Simulation summary

crystal  system  method  remark  Bader charge of Ir (ground state) [e]  Bader charge of Ir (with the core hole, counting its charge) [e]  range of the initial-state Ir 4f7/2 shifts over the like atoms (highest less lowest) [eV]
bare Ir(111)  surface Ir atom (bonded to 9 Ir, and to Cl of the adsorbate; level with the adsorbate-free surface's top heavy atom; one of 4 alike) beside reacted SiMeCl3 (split into CH3Cl2Si (on Ir) and Cl (on Ir)), coverage 0.98 per nm²  r2SCAN on r2SCAN+rVV10 geometries  other products may be lower  0.04  -0.11  0.12